At the DFT-PBE level, MgCu2-type Au2Na (at the lattice parameters of Au2Pb) shows a near-Fermi-level density of states (DOS, window half-width ≈ 0.2 eV) of 0.251 states/eV per atom.
At the DFT-PBE level, an isolated sheet of VSn2PtS8 shows a near-Fermi-level density of states (DOS, window half-width ≈ 0.2 eV) of 0.260 states/eV per atom, a degree of spin polarisation around EF of 99.80 % and a maximum atom-resolved spin moment of 0.919 μB.
According to DFT-PBEsol, CoPt2Ni (#8) has a near-Fermi-level density of states (DOS, window half-width ≈ 0.2 eV) of 1.169 states/eV per atom, an average Fermi velocity of 2.852 10⁵ m/s, a degree of spin polarisation around EF of -55.20 % and a maximum atom-resolved spin moment of 1.880 μB.
According to WC, HoB2 (P6/mmm) (-1% biaxial strain in the (0001) plane) (remark: doubtful) has a near-Fermi-level density of states (DOS, window half-width ≈ 0.2 eV) of 4.569 states/eV per atom and a degree of spin polarisation around EF of -91.84 %.